Computed values

Calculations on the reaction Si(CH3)(N(CH3)2)* → N(CH3)2* + SiCH3* on Mo(110) with rev-vdW-DF2 yield a Si-N bond length in the transition state (breaking bond) of 2.50 angstrom, a ν‡ (magnitude of the imaginary frequency, fixed slab) of 109 cm-1, a net Bader charge of the adsorbate at the transition state of -0.48 e and a ZPE difference between transition state and initial state of -0.04 eV.